According to PBEsol+D3, tetragonal RbNaTe in P4/nmm, #129 has a lowest optical phonon frequency at Γ (imaginary shown as negative) of 50.32 cm⁻¹.
According to r2SCAN, monoclinic SnSi4Ge2C in Cm, #8 (ε_biax = -1.5% in the (001) plane) has a lowest optical phonon frequency at Γ (imaginary shown as negative) of 49.32 cm⁻¹.